r2SCAN+rVV10 gives Na₂TeO₂F₄ [No. 136] a net magnetic moment of 0.00 μB/atom.
r2SCAN+rVV10 predicts that RaLaYSnOS [No. 129] has a net magnetic moment of 0.00 μB/atom.
r2SCAN+rVV10 gives Re2TcI9 [P21/m] a net magnetic moment of 0.00 μB/atom.
r2SCAN+rVV10 predicts that lutetium oxysulphide (Lu₂O₂S) [No. 164] has a net magnetic moment of 0.00 μB/atom.